Calculated properties

AlHg<sub>2</sub>CuTe<sub>3</sub>Se (Pc) / r²SCAN-L (remark: doubtful: it includes the strain energy of another functional's geometry) / mixing enthalpy with respect to Pmn21 CuHg<sub>2</sub>AlTe<sub>4</sub> and Pmn21 CuHg<sub>2</sub>AlSe<sub>4</sub> 11.47 meV/atom